{"compound": "Sc2PtGa", "space_group": "#11", "method": "r2SCAN", "states at Fermi level with spin-orbit coupling [per eV per atom]": 0.43}
{"compound": "Ti2Ir6B", "space_group": "Fm-3m", "method": "r2SCAN", "states at Fermi level with spin-orbit coupling [per eV per atom]": 0.33, "cohesive energy with spin-orbit coupling [eV/atom]": 6.72}
{"compound": "Ca11Sb10", "space_group": "#139", "method": "r²SCAN+rVV10", "states at Fermi level with spin-orbit coupling [per eV per atom]": 0.19}
{"compound": "La6Au2C", "space_group": "#14", "method": "r2SCAN", "states at Fermi level with spin-orbit coupling [per eV per atom]": 0.88}
{"compound": "YSn2Se4", "space_group": "#63", "method": "r²SCAN+rVV10", "states at Fermi level with spin-orbit coupling [per eV per atom]": 0.36}
{"compound": "B2 HfCo", "space_group": "#221", "method": "r2SCAN", "states at Fermi level with spin-orbit coupling [per eV per atom]": 0.37, "cohesive energy with spin-orbit coupling [eV/atom]": 5.75}
{"compound": "LaYPd4Sn2", "space_group": "#187", "method": "r2SCAN", "states at Fermi level with spin-orbit coupling [per eV per atom]": 0.52}
{"compound": "ζ′-Au5Sn", "method": "r2SCAN", "states at Fermi level with spin-orbit coupling [per eV per atom]": 0.28}
{"compound": "HfNiRhGa", "space_group": "#216", "method": "r2SCAN", "states at Fermi level with spin-orbit coupling [per eV per atom]": 0.39}
{"compound": "La6Pt3C", "space_group": "#14", "method": "r2SCAN", "states at Fermi level with spin-orbit coupling [per eV per atom]": 0.81, "cohesive energy with spin-orbit coupling [eV/atom]": 5.41}
{"compound": "YTe2", "space_group": "#12", "method": "r²SCAN+rVV10", "states at Fermi level with spin-orbit coupling [per eV per atom]": 0.09}
{"compound": "LaPt4Ga6", "space_group": "#187", "method": "r2SCAN", "states at Fermi level with spin-orbit coupling [per eV per atom]": 0.39}
{"compound": "BaCaIr2N2", "space_group": "#115", "method": "r2SCAN", "states at Fermi level with spin-orbit coupling [per eV per atom]": 0.31}
{"compound": "TiIr3Ga2", "space_group": "#123", "method": "r2SCAN", "states at Fermi level with spin-orbit coupling [per eV per atom]": 0.31}
{"compound": "HfV2", "space_group": "#98", "method": "r2SCAN", "states at Fermi level with spin-orbit coupling [per eV per atom]": 1.24, "cohesive energy with spin-orbit coupling [eV/atom]": 5.07}
{"compound": "HfTi2Ni4As4", "space_group": "Pm", "method": "r2SCAN", "states at Fermi level with spin-orbit coupling [per eV per atom]": 0.20}
{"compound": "Hf3Zr3VBi2", "space_group": "P-62m", "method": "r2SCAN", "states at Fermi level with spin-orbit coupling [per eV per atom]": 0.45}
{"compound": "Sr3Al2Sn2", "space_group": "#71", "method": "r2SCAN", "states at Fermi level with spin-orbit coupling [per eV per atom]": 0.28}
{"compound": "V4CuAuC2", "space_group": "#187", "method": "r2SCAN", "states at Fermi level with spin-orbit coupling [per eV per atom]": 0.71}
{"compound": "Hf2Be17", "space_group": "#194", "method": "r2SCAN", "states at Fermi level with spin-orbit coupling [per eV per atom]": 0.13, "cohesive energy with spin-orbit coupling [eV/atom]": 4.28}
{"compound": "Sr2BiSnO6", "space_group": "#14", "method": "r2SCAN", "states at Fermi level with spin-orbit coupling [per eV per atom]": 0.19}
{"compound": "HfTiNi2Cu2Ga2", "space_group": "P-4m2", "method": "r2SCAN", "states at Fermi level with spin-orbit coupling [per eV per atom]": 0.39}
{"compound": "MgCo2Sn4", "space_group": "#166", "method": "r2SCAN", "states at Fermi level with spin-orbit coupling [per eV per atom]": 0.49}
{"compound": "Mg4Sn", "space_group": "Imma", "method": "r2SCAN", "states at Fermi level with spin-orbit coupling [per eV per atom]": 0.36}
{"compound": "Pt2MnAl", "space_group": "#123", "method": "r2SCAN", "states at Fermi level with spin-orbit coupling [per eV per atom]": 0.20, "cohesive energy with spin-orbit coupling [eV/atom]": 5.18}
{"compound": "Ta13Sn3", "space_group": "#38", "method": "r2SCAN", "states at Fermi level with spin-orbit coupling [per eV per atom]": 0.73}
{"compound": "LaYIr2P2O2", "space_group": "P4mm", "method": "r2SCAN", "states at Fermi level with spin-orbit coupling [per eV per atom]": 0.26, "cohesive energy with spin-orbit coupling [eV/atom]": 6.30}
{"compound": "Gd2Ir2Be", "space_group": "#71", "method": "r2SCAN", "states at Fermi level with spin-orbit coupling [per eV per atom]": 0.44}
{"compound": "ordered Hf1.5Zr0.5Ni", "space_group": "#42", "method": "r2SCAN", "states at Fermi level with spin-orbit coupling [per eV per atom]": 0.72, "cohesive energy with spin-orbit coupling [eV/atom]": 5.79}
{"compound": "LiRhPtGa", "space_group": "F-43m", "method": "r2SCAN", "states at Fermi level with spin-orbit coupling [per eV per atom]": 0.27}
{"compound": "Rh2Pt6Zn", "space_group": "#12", "method": "r2SCAN", "states at Fermi level with spin-orbit coupling [per eV per atom]": 1.13, "cohesive energy with spin-orbit coupling [eV/atom]": 4.91}
{"compound": "Au5GaBi", "space_group": "#123", "method": "r2SCAN", "states at Fermi level with spin-orbit coupling [per eV per atom]": 0.35}